## Nb5Pd4As4 in I4/m, (110) surface, 22.2 Å film
r2SCAN meta-GGA results
calculated band gap Eg: 0.00 eV

## Co8N in No. 225
DFT (PBEsol) results
compression modulus: 249 GPa

## MoTaS3Se in No. 8, sheet, 1 ML
MVS results
remark: doubtful
WF: 6.05 eV

## TaGe2 in P3112, neutral Ge vacancy, 27-atom cell
DFT (PBEsol) results
avg. 1NN radial relaxation around the defect (+ outward, − inward): -0.040 Å
maximum change in position of a host atom: 0.192 Å

## CdCu2SiSSe3(010) surface in No. 8, thickness t = 4.0 Å
N12-SX results
calculated band gap Eg: 2.63 eV

## ZnNiRh4, (100) film, thickness ≈ 13 Å, indices referred to the ordered cell, Fe substituted for the outermost Ni
DFT (PBEsol) results
density of states within about 0.2 eV of the Fermi energy: 1.462 states/eV per atom
spin polarisation in the vicinity of the Fermi level: 2.93 %
largest on-site spin moment: 2.989 μB

## ScSb3Se6 in P1, neutral Se vacancy (site 2 of 6), 30-atom cell
rVV10 results
avg. 1NN radial relaxation around the defect (+ outward, − inward): -0.193 Å
maximum change in position of a host atom: 0.229 Å

## RuOsNa2F12 in No. 5
HSE06 hybrid DFT results
remark: doubtful: it includes the strain energy of another functional's geometry
mixing energy relative to NaRuF6 and NaOsF6 in the P312 structure: 0.049 meV atom⁻¹